Computed values

| Crystal | System | Theory | Magnetic moment enclosed by the atom-centred spheres of the AlF at a simulation time of 72.1 fs [Bohr magnetons] | Magnetic moment enclosed by the atom-centred spheres of the AlF at a simulation time of 87.09 fs [Bohr magnetons] | Magnetic moment enclosed by the atom-centred spheres of the AlF at a simulation time of 107.18 fs [Bohr magnetons] | Magnetic moment enclosed by the atom-centred spheres of the AlF at a simulation time of 141.3 fs [Bohr magnetons] |
|---|---|---|---|---|---|---|
| pristine Al(100) after an uptake of 12.6 F atoms nm⁻² | recoil ejection of AlF from the surface, kick along the outward normal to the group AlF as a whole with ligands that it shared with its neighbours, which has 5 Al-F, 2 Al-Al and 1 F-Al bonds to the surface and whose Al lies 1.16 Å below the highest atom, 1.27 nm² cell at 0 K, one trajectory after a recoil of 13.35 eV | r2SCAN molecular dynamics | 0.32 | 0.31 | 0.24 | 0.00 |